Within PBEsol, chalcopyrite-type zinc tin antimonide (under biaxial strain of -0.75% in the (110) plane) (remark: without LO-TO splitting) is found to have a highest optical phonon frequency at Γ of 204 cm^-1.

AuAlBa$_{2}$ [P3m1] was studied in PBEsol, where its minimum optical phonon frequency ω$_{min}$ at the Γ point (imaginary modes negative) equals 29.27 cm^-1, its ρ$_{ph}$(300 K) in the ab plane equals 150.6 μΩ-cm, its phonon contribution to the c-axis resistivity at room temperature equals 221.6 μΩ-cm, its electron-phonon coupling strength λ equals 1.089 and its electronic mean free path at room temperature equals 1.867 nm.

HgLi$_{2}$SiSe$_{2}$Te$_{2}$ [Fmm2] was studied in PBEsol, where its atomic volume equals 26.5 Å^3/atom.

Os$_{2}$TiGe [Fm$\bar{3}$m] was studied in PBEsol, where its density of states N(E) averaged over approximately E$_{F}$ ± 0.2 eV equals 0.054 states/eV per atom, its polycrystalline shear modulus in the Voigt-Reuss-Hill approximation equals 124.6 GPa, its E$_{VRH}$ equals 325.1 GPa, its elastic constant C$_{11}$ equals 462.6 GPa, its elastic constant C$_{12}$ equals 185.4 GPa and its elastic constant C$_{44}$ equals 116.0 GPa.

Within SCAN+rVV10, In$_{2}$Pd$_{3}$ [I4/mmm] is found to have a calculated band gap of 0.00 eV.

Pb2Ge2SeSTe2 [Pm] was studied in r2SCAN (remark: doubtful: the cells may differ in a second way, such as a distortion that only some of them made, so their differences needn't come from the stated change), where its minimum optical phonon frequency ω$_{min}$ at the Γ point (imaginary modes negative) equals 38.51 cm^-1.

Pd$_{4}$HfLu$_{3}$ [Cm] (-0.8% [001] uniaxial strain) was studied in PET-OMat-S (machine-learned potential), where its atomic volume equals 20.4 Å^3/atom.

WSSe [R3m] (+0.5% biaxial strain in the (0001) plane) was studied in LDA, where its atomic volume equals 18.3 Å^3/atom.

Heusler GaMnCo$_{2}$ [Fm$\bar{3}$m] was studied in optB86b-vdW, where its density of states N(E) averaged over approximately E$_{F}$ ± 0.2 eV equals 0.578 states/eV per atom, its ⟨v$_{F}$⟩ equals 1.852 10⁵ m/s, its electron spin polarization in an energy window around E$_{F}$ equals 74.08 % and its largest on-site spin moment equals 2.684 μB. In the lab, GaMnCo2 (Fm-3m) shows an ordered moment of 3 μB (L21, for Mn).

RbLi2YCl6 [R-3] was studied in r2SCAN, where its static dielectric constant κ equals 7.1.

FeGe (iron germanide) [Pm$\bar{3}$m] was studied in vdW-DF2, where its density of states N(E) averaged over approximately E$_{F}$ ± 0.4 eV equals 0.712 states/eV per atom and its maximum zone-centre vibrational frequency of the computational cell equals 236.7 cm^-1.

Within r²SCAN+SOC, Ru$_{2}$WTi$_{3}$ [P4/mmm] is found to have an atomic volume of 14.9 Å^3/atom.

Within PBEsol, Ba$_{2}$Te$_{2}$SeS [P1] is found to have an atomic volume of 35.0 Å^3/atom.

Within r2SCAN, Al$_{2}$GaP$_{2}$Sb [Imm2] is found to have a calculated density of 3.684 g/cm^3, a mean NN distance of 2.435 Å, a unit-cell parameter a of 4.032 Å, a b-axis lattice constant of 4.033 Å, a lattice constant c of 17.04 Å and an average distance from the Sb site to its 4 nearest neighbors of 2.596 Å.

AuSnBi [P3m1] was studied in HSE06 (remark: without LO-TO splitting), where its highest optical phonon frequency at Γ equals 133 cm^-1.

MnVF6 [R-3] was studied in BLYP, where its magnetic moment equals 0.75 μB per atom.

Within r²SCAN-L, CdNiCo$_{2}$N [P4/mmm] is found to have an atomic volume of 11.4 Å^3/atom.

Within vdW-DF-cx, InMgCa [P4/nmm] (at a pressure of 2 GPa) is found to have a calculated band gap of 0.00 eV.

WBa$_{2}$O$_{4}$ [I4/mmm] was studied in SevenNet-l3i5 (machine-learned potential) (remark: doubtful: it relaxed to a cell whose proportions differ from the given one's by over 8%), where its polycrystalline shear modulus in the Voigt-Reuss-Hill approximation equals 35.50 GPa, its E$_{VRH}$ equals 93.30 GPa, its elastic constant C$_{11}$ equals 128.2 GPa, its elastic constant C$_{12}$ equals 70.22 GPa, its elastic constant C$_{13}$ equals 51.70 GPa and its elastic constant C$_{33}$ equals 149.3 GPa.

Within HSE06, YZr3Al8 [R3m] is found to have an atomic volume of 18.2 Å^3/atom.

Within PBEsol, CaCdBr2 [R-3m] is found to have a hole conductivity effective mass (directional harmonic mean) of 0.699 m_e, an elastic constant C$_{11}$ of 20.33 GPa, an elastic constant C$_{12}$ of 4.42 GPa, an elastic constant C$_{13}$ of 0.77 GPa and an elastic constant C$_{33}$ of 7.76 GPa.

Ba1 Ca1 Mo4 O8 [Amm2, orthorhombic] (+3.6% uniaxial strain along [001]) was studied in PET-OMat-S (machine-learned potential) (remark: doubtful: it relaxed to a cell whose proportions differ from the given one's by over 8%), where its atomic volume equals 13.7 Å^3/atom.

Within PBEsol, CuMo$_{3}$ [P2/m] is found to have a density of states N(E) averaged over approximately E$_{F}$ ± 0.2 eV of 0.773 states/eV per atom, a ⟨v$_{F}$⟩ of 4.029 10⁵ m/s, a polycrystalline shear modulus in the Voigt-Reuss-Hill approximation of 77.12 GPa, an E$_{VRH}$ of 209.4 GPa, a Voigt-Reuss-Hill Poisson ratio ν$_{VRH}$ of 0.358 and a longitudinal acoustic velocity (polycrystalline average) of 5.885 km s⁻¹.

Nb$_{4}$S$_{5}$Se$_{3}$ [P3m1] was studied in HSE06+D3(BJ), where its calculated band gap equals 0.00 eV.

Within PBEsol, SnCa$_{2}$GeP$_{4}$ [I$\bar{4}$] (remark: doubtful: the cell is unstable against strain in DFT) is found to have an elastic constant C$_{11}$ of 123.6 GPa, an elastic constant C$_{12}$ of 50.44 GPa, an elastic constant C$_{13}$ of 35.88 GPa, an elastic constant C$_{33}$ of 34.25 GPa and an elastic constant C$_{44}$ of 14.60 GPa.

Within r²SCAN+rVV10, MnCr$_{3}$Ta$_{2}$ [R$\bar{3}$m] is found to have a calculated band gap of 0.00 eV.

Within MACE-MPA-0 (machine-learned potential), Mo$_{2}$V$_{3}$TiC$_{3}$ [P3m1] is found to have a minimum optical phonon frequency ω$_{min}$ at the Γ point (imaginary modes negative) of 50.48 cm^-1.

Within HSE06, Si$_{5}$GeSn$_{4}$ [I$\bar{4}$m2] (at a pressure of 8 GPa) is found to have a calculated band gap of 0.69 eV.

TeO$_{2}$ (tellurium dioxide) [Pmc2$_{1}$] was studied in PET-OMat-S+D3(BJ) (machine-learned potential), where its minimum optical phonon frequency ω$_{min}$ at the Γ point (imaginary modes negative) equals -60.42 cm^-1.

YZrB4 [P6/mmm] was studied in HSE06 (remark: doubtful: it includes the strain energy of another functional's geometry), where its E$_{f}$ equals -0.88 eV per atom.

Mo$_{2}$P$_{3}$ [P$\bar{6}$m2] was studied in HSE12s, where its density of states N(E) averaged over approximately E$_{F}$ ± 0.2 eV equals 0.164 states/eV per atom.

AlAgSSe [I2$_{1}$2$_{1}$2$_{1}$] was studied in r2SCAN, where its unit-cell parameter a equals 5.763 Å, its b-axis lattice constant equals 5.959 Å, its lattice constant c equals 10.63 Å, its calculated density equals 4.474 g/cm^3 and its mean NN distance equals 2.372 Å.